## HfTa2Si6 in C222
PET-OMat-S (machine-learned potential) results
E_form: -0.45 eV/atom

## edgarbaileyite (Hg6Si2O7), lead dopant on a mercury site (site 2 of 2), 1 in 12
DFT-PBEsol results
substitutional energy: -0.09 eV

## Te5Se in P2, Bi substituting for Te (site 3 of 3), 1 in 20
DFT (LDA) results
theoretical energy separation between the highest filled and lowest empty states: 0.000 eV

## Ti2ZrCN2 in I4mm, P substituting for N (next to 2 Ti and 4 Zr), 1 in 10
DFT (r2SCAN) results
unit cell dimension a: 3.165 Å
unit-cell edge length c: 13.41 Å
mean dopant–neighbour distance over the 6 closest atoms: 2.380 Å
relative change in volume per atom: 4.219 %

## Mo4Se5Te3 in P3m1, antimony dopant on a selenium site (site 2 of 5), 1 in 15
DFT-PBEsol results
remark: doubtful: it includes the strain energy of another functional's geometry
substitutional energy: 1.83 eV

## Cs5RbO6 in Imm2
DFT-PBEsol results
mh* (harmonic average over directions): 1.674 mₑ
maximum zone-centre vibrational frequency of the computational cell: 837.1 cm-1
energy relative to the composition-weighted average of CsO and RbO in their Immm forms: 3.227 meV atom⁻¹

## Cd2SSe in R-3m, neutral Se vacancy, 28-atom cell
PW91 results
D(E) averaged from about 0.4 eV below to about 0.4 eV above EF: 0.122 states/eV per atom

## CrPAs in C2/m, (100) surface, 7.3 Å film
DFT-PBEsol results
remark: doubtful
theoretical E_gap: 0.00 eV